With DFT (PBEsol), we obtain for the (116) facet of UCo2B2 in I4/mmm (spin polarisation off) a work function φ of 3.71 eV.
Calculations on the (20-1) facet of CeCoGa in C2/m (spin polarisation off) with DFT (PBEsol) yield a work function φ of 2.48 eV.
With DFT (r2SCAN), we obtain for the (11-20) surface of ThFe5 in P6/mmm a work function φ of 3.71 eV.
Calculations on the (010) facet of Ti2RuIr2GeSi in Cc with DFT (r2SCAN) yield a work function φ of 4.34 eV.
Calculations on the (10-10) facet of Hf5NiSb3 in P6_3/mcm (spin polarisation off) with DFT (r2SCAN) yield a work function φ of 4.16 eV.
Calculations on the (132) facet of η′-Cu6Sn5 with RPBE yield a work function φ of 4.19 eV.
Calculations on the (111) surface of Zr2VMnGe2 in P-4m2 with DFT (r2SCAN) yield a work function φ of 4.32 eV.
With r2SCAN+rVV10, we obtain for the (10-12) facet of Zr5Bi3 in P6_3/mcm a work function φ of 3.86 eV.
Calculations on the (001) facet of CaCoGe in P4/nmm (spin polarisation off) with DFT (r2SCAN) yield a work function φ of 2.46 eV.
With DFT (r2SCAN), we obtain for the (111) surface of Pd2CuB in Cmcm a work function φ of 4.60 eV.
With DFT (r2SCAN), we obtain for the (110) facet of Lu3Ru4Ge13 in Pm-3n a work function φ of 4.18 eV.
Calculations on the (11-20) facet of MnIrGa in P6_3/mmc with DFT (r2SCAN) yield a work function φ of 4.73 eV.
Calculations on the (111) facet of PaPt5Al in P4/mmm with DFT (r2SCAN) yield a work function φ of 4.38 eV.
Calculations on the (21-30) facet of Hf5Sb3 in P6_3/mcm with DFT (r2SCAN) yield a work function φ of 4.20 eV.
With DFT (r2SCAN), we obtain for the (001) facet of HfGa2 in I4_1/amd a work function φ of 3.96 eV.
Calculations on the (310) facet of TiAu12 in Im-3 with DFT (r2SCAN) yield a work function φ of 5.11 eV.